Calculations on Ge₂Bi₂Se₂Te₃ (space group Cm, no. 8) with DFT (PBEsol) yield a V/N of 29.4 Å3/atom.